{"formula": "GaSnSr₂", "sg": "Amm2", "xc": "PBEsol", "ν_H": 0.218, "longitudinal acoustic velocity (polycrystalline average) [km/s]": 3.784, "shear sound speed (polycrystalline) [km/s]": 2.273, "Debye temperature from elastic wave velocities [K]": 235.9}
{"formula": "ScHfAg4", "sg": "P4/mmm", "xc": "PBEsol", "ν_H": 0.374}
{"formula": "cubic antiperovskite Mg₃NSb", "xc": "PBEsol", "ν_H": 0.194, "longitudinal acoustic velocity (polycrystalline average) [km/s]": 6.329, "shear sound speed (polycrystalline) [km/s]": 3.900, "Debye temperature from elastic wave velocities [K]": 504.8}
{"formula": "LiPbRhZr", "sg": "F4̄3m", "xc": "PBEsol", "ν_H": 0.299, "longitudinal acoustic velocity (polycrystalline average) [km/s]": 4.540, "shear sound speed (polycrystalline) [km/s]": 2.429, "Debye temperature from elastic wave velocities [K]": 314.2}
{"formula": "InPtV₆", "sg": "Pm3̄", "xc": "PBEsol", "ν_H": 0.313, "longitudinal acoustic velocity (polycrystalline average) [km/s]": 5.888, "shear sound speed (polycrystalline) [km/s]": 3.075, "Debye temperature from elastic wave velocities [K]": 424.5}
{"formula": "C₂FeN₂Se₂", "sg": "C2/m", "xc": "rVV10", "remark": "not the ground state", "ν_H": 0.290}
{"formula": "NTaZr₃", "sg": "Pm3̄m", "xc": "HSE06", "ν_H": 0.252, "longitudinal acoustic velocity (polycrystalline average) [km/s]": 5.844, "shear sound speed (polycrystalline) [km/s]": 3.364, "Debye temperature from elastic wave velocities [K]": 424.1}
{"formula": "tolovkite (IrSbS)", "sg": "P213", "xc": "PBEsol", "ν_H": 0.254, "longitudinal acoustic velocity (polycrystalline average) [km/s]": 5.243, "shear sound speed (polycrystalline) [km/s]": 3.010, "Debye temperature from elastic wave velocities [K]": 378.1}